Computed values

1. monoclinic Ge₃AsP₂ (C2/m): r2SCAN+rVV10 bulk modulus under hydrostatic loading 21.2 GPa
2. La2AgSi3 (Fmmm): DFT-r2SCAN (remark: metallic, and in good metals electrons carry most of the heat) B/G ratio 1.50, longitudinal elastic wave velocity (vl) 5.40 km s⁻¹, transverse sound velocity 3.20 km s⁻¹, average sound speed v_avg 3.55 km s⁻¹, Debye temperature 373 K, κL,min 0.82 W/m-K
3. hexagonal Mo₂GeB (P6₃/mmc): DFT-r2SCAN interband ε2 at 3 eV 14, interband ε2 at 5 eV 16
4. monoclinic TlTeS₃ (C2/m): r2SCAN+rVV10 energy separation ΔE to the next valence band 0.56 eV
5. claudetite (As₂O₃) (P2₁/c): r2SCAN+rVV10 ⟨V_Bader⟩(As) 15.9 Å³, ⟨V_Bader⟩(O) 14.7 Å³
6. trigonal Rb₃Na₂PbF₉ (P-3m1): r2SCAN shifted to the HSE06 gap photon energy at which the direct absorption coefficient reaches 1 μm⁻¹ 3.97 eV, calculated excess of the optical onset over the energy gap 0.54 eV, photon energy at which the direct absorption coefficient reaches 10 μm⁻¹ 6.58 eV, linear absorption coefficient (direct transitions, 589 nm) 0.00 per μm, ideal solar conversion efficiency of a 0.5 micron thick PV cell without phonon-assisted absorption 0.8 %
7. orthorhombic Fr₃Pt₂O₄ (Cmcm): DFT-r2SCAN zz component of the O electric-field-gradient tensor in its principal axis system -8.71 ×10²¹ V/m², asymmetry parameter of the electric field gradient at O 0.70, absolute value of the nuclear quadrupole coupling constant of oxygen 5.39 MHz, highest ν_NQR(O) 1.50 MHz
8. Na2CeYS4 (P2/m): DFT-r2SCAN zz component of the Y electric-field-gradient tensor in its principal axis system 1.83 ×10²¹ V/m², asymmetry parameter of the electric field gradient at Y 0.06